transition-state theory on r2SCAN+rVV10 run on a-SiO2 with an OH site density of 4.1 sites/nm², reaction O-H* + Hf(MeCp)2Me(OMe) → O-Hf(MeCp)2Me* + MeOH (Hf(MeCp)2Me(OMe) = methoxo(methyl)bis(methylcyclopentadienyl)hafnium) at a full inhibitor layer of butylphosphonic acid (bound by BuPO3H2 + OH* → PC4H10O3* + H2O; 3.4 per nm²), 1.45 nm² surface unit cell, gas-phase pressure of 10 Pa (remark: not checked against measurements; a higher saddle may lie on the way; a spectator ligand has slipped on or left its metal; an unconfirmed saddle; one patch of a glass that a learned potential made; the slab has a lower form; with estimated vibrations) finished: log10(A / s⁻¹) for the reaction from the adsorbed state at 250 °C = 10.1, log10(k/s⁻¹) from the adsorbed state at 250 °C = -21.6
transition-state theory on r2SCAN+rVV10 run on clean Ru(0001) surface, reaction [C5H7O2]* + RuCpEt(CO)2 → [C5H7O2]Ru(C5H5)Et(CO)* + CO (RuCpEt(CO)2 = dicarbonyl(cyclopentadienyl)(ethyl)ruthenium) at a full inhibitor layer of acetylacetone (enol) (bound by Hacac → C5H7O2* + ½ H2; 2.5 per nm²), less one molecule per cell,, 1.57 nm² surface unit cell, gas-phase pressure of 10 Pa (remark: not checked against measurements; from a constrained structure, not a true saddle; with estimated vibrations) finished: log10(A / s⁻¹) for the reaction from the adsorbed state at 250 °C = 11.0, log10(k/s⁻¹) from the adsorbed state at 250 °C = 2.6
transition-state theory on r2SCAN+rVV10 run on amorphous Al2O3 with 7.2 OH per nm², reaction [C4H12NSi]* + Mo(CO)6 → [C4H12NSi]Mo(CO)5* + CO at a full inhibitor layer of bis(dimethylamino)dimethylsilane (bound by SiMe2(NMe2)2 + H* → SiC4H12N* + C2H7N; 1.8 per nm²), 1.11 nm² cell, gas at 10 Pa (remark: not checked against measurements; an unconfirmed saddle; one patch of a glass that a learned potential made; the slab has a lower form; with estimated vibrations) finished: log10(A / s⁻¹) for the reaction from the adsorbed state at 250 °C = 11.6, log10(k/s⁻¹) from the adsorbed state at 250 °C = -6.4
transition-state theory on r2SCAN+rVV10 run on clean Cu(111) surface, reaction HfCp(NMe2)3 → C11H22HfN3* + H* (by C-H scission; HfCp(NMe2)3 = (cyclopentadienyl)tris(dimethylamido)hafnium) at a full inhibitor layer of hexanethiol (bound by HexSH → C6H13S* + ½ H2; 6.1 per nm²), 1.48 nm² surface unit cell, gas-phase pressure of 10 Pa (remark: not checked against measurements; a surface atom is drawn up, over an unknown barrier; from a constrained structure, not a true saddle; its electronic state is in doubt; with estimated vibrations) finished: log10(A / s⁻¹) for the reaction from the adsorbed state at 250 °C = 12.7, log10(k/s⁻¹) from the adsorbed state at 250 °C = -35.3
transition-state theory on r2SCAN+rVV10 run on NH2/NH-terminated amorphous Si3N4 (4.3 NH2/nm², 4.3 NH/nm²), reaction ethanedithiol → C2H5S2* + H* (by S-H scission, opening one of the surface's Si-N bonds; ethanedithiol = 1,2-ethanedithiol), 1.16 nm² surface unit cell, gas-phase pressure of 10 Pa (remark: this method missed its lab check on sticking probabilities; a lower path may exist; its edge-sharing tetrahedra may be unusually reactive; one patch of a glass that a learned potential made; the slab has a lower form; with estimated vibrations) finished: log10(A / s⁻¹) for the reaction from the adsorbed state at 250 °C = 11.0, log10(k/s⁻¹) from the adsorbed state at 250 °C = 5.6
transition-state theory on r2SCAN+rVV10 run on clean W(110) surface, reaction [CH3O3S]* + Hf(NMe2)4 → NMe2* + [CH3O3S]Hf(NMe2)3* (Hf(NMe2)4 = tetrakis(dimethylamido)hafnium) at a full inhibitor layer of methanesulfonic acid (bound by MeSO3H → CH3SO3* + ½ H2; 6.1 per nm²), less one molecule per cell,, 1.48 nm² surface unit cell, gas-phase pressure of 10 Pa (remark: not checked against measurements; a lower path may exist; an unconfirmed saddle; its electronic state is in doubt; with estimated vibrations) finished: log10(A / s⁻¹) for the reaction from the adsorbed state at 250 °C = 8.5, log10(k/s⁻¹) from the adsorbed state at 250 °C = -10.1
transition-state theory on r2SCAN+rVV10 run on a-HfO2 with an OH site density of 6.7 sites/nm², reaction [C2H5O]* + Ru(tmm)(CO)3 → [C2H5O]Ru(tmm)(CO)2* + CO (Ru(tmm)(CO)3 = tricarbonyl(trimethylenemethane)ruthenium) at a full inhibitor layer of ethanol (bound by EtOH + OH* → C2H5O* + H2O; 5.9 per nm²), 1.19 nm² surface unit cell, gas-phase pressure of 10 Pa (remark: not checked against measurements; a higher saddle may lie on the way; an unconfirmed saddle; one patch of a glass that a learned potential made; with estimated vibrations) finished: log10(A / s⁻¹) for the reaction from the adsorbed state at 250 °C = 13.2